1. NaOH·H2O(021) surface in C2/m: r2SCAN+rVV10 γ_surf 0.16 J/m^2
2. Zn2SiO4-II(111) surface: r2SCAN γ_surf 1.35 J/m^2
3. Pr5As2O10Cl(001) surface in C2/m: r2SCAN+rVV10 γ_surf 0.49 J/m^2
4. V2LaLi2O6(100) surface in P4/mmm: r2SCAN γ_surf 1.01 J/m^2
5. SnBi2Sb2Se4(01-12) surface in P-3m1: r2SCAN+rVV10 γ_surf 0.54 J/m^2
6. NiCu2Cl6(60-1) surface in C2/m: r2SCAN+U γ_surf 0.09 J/m^2
7. AlMn3Nb2(0001) surface in P63/mmc: r2SCAN γ_surf 2.24 J/m^2
8. SnHf(201) surface in P213: PBEsol γ_surf 1.32 J/m^2
9. Sn2TlSb(110) surface in Pmmn: r2SCAN+rVV10 γ_surf 0.56 J/m^2
10. BeFeSi(111) surface in P4/nmm, spin-unpolarized: r2SCAN γ_surf 2.37 J/m^2
11. TaLaN2S(110) surface in P4mm: r2SCAN+D4 γ_surf 1.23 J/m^2
12. WVSrBaO6(01-12) surface in R-3: r2SCAN γ_surf 0.93 J/m^2
13. CsAsTe(310) surface in I-4: r2SCAN+rVV10 (remark: perhaps lowered by a distortion) γ_surf 0.16 J/m^2
14. BiLiPo2(10-17) surface in R-3m: r2SCAN+rVV10 (remark: perhaps lowered by a distortion) γ_surf 0.36 J/m^2
15. Co2Rh in I4/mmm, (101) surface: r2SCAN γ_surf 2.48 J/m^2
16. Ga6MnV11N6(10-10) surface in P31m: r2SCAN γ_surf 2.00 J/m^2